Simulation summary

Crystal  Space group  System  Theory  Density of states within about 0.2 eV of the Fermi energy [states/eV per atom]
MgPtIn intermetallic  I4mm  (100) face, 8.7-Å-thick slab  BEEF-vdW  0.364
barium palladium germanide BaPd2Ge  P6_3/mmc  (11-20) face, 6.6-Å-thick slab  r2SCAN  0.640